Crystal; Space group; Functional; Remark; Energy relative to the composition-weighted average of K2AuSb and K2AgSb in their Cmcm forms [meV atom⁻¹]
AuAgK4Sb2; #12; SCAN; doubtful: it includes the strain energy of another functional's geometry; -1.043